LuOCl in Pmmn, No. 59 | hybrid DFT (HSE06) | net magnetic moment: 0.00 μB/atom